1. gas-phase reaction HfCp2Cl2 + SiH3NHSiH3 → Hf(N(SiH3)2)CpCl2 + CpH, second reactant: a molecular model of an imide bridge; surface modeled: silicon nitride: ωB97X-D3(BJ) Hf-N distance (new bond in the first product) 2.04 Å, Hf-N Mayer bond order (new bond in the first product) 0.99, Hirshfeld charge on the Hf in the first product 0.60 e, H-C distance (new bond in the second product) 1.11 Å, H-C Mayer bond order (new bond in the second product) 0.92
2. gas-phase reaction Hf(MeCp)2(CH3)2 + Si(NH2)4 → Hf(NHSi(NH2)3)(MeCp)2(CH3) + CH4, second reactant: a molecular model of an amino group; surface modeled: silicon nitride: ωB97X-D3(BJ) Hf-N distance (new bond in the first product) 2.07 Å, Hf-N Mayer bond order (new bond in the first product) 1.06, Hirshfeld charge on the Hf in the first product 0.55 e, H-C distance (new bond in the second product) 1.10 Å, H-C Mayer bond order (new bond in the second product) 1.00
3. gaseous Hf(NEt2)⁺, singlet, cation of: (diethylamido)hafnium: ωB97X-D3(BJ) Hf-N distance 1.903 Å
4. product complex of the gas-phase reaction Hf(N(CH3)2)3Cp + Si(OH)(NH2)3 → Hf(OSi(NH2)3)(N(CH3)2)2Cp + HN(CH3)2, singlet; second reactant: a molecular model of a silanol on nitride; surface modeled: silicon nitride: ωB97X-D3(BJ) Hf-N distance (bond that the reaction breaks) 2.49 Å, Hf-N Mayer bond order (bond that the reaction breaks) 0.31, H-O distance (bond that the reaction breaks) 2.58 Å, H-O Mayer bond order (bond that the reaction breaks) 0.00, Hf-O distance (bond that the reaction forms) 2.03 Å, Hf-O Mayer bond order (bond that the reaction forms) 0.79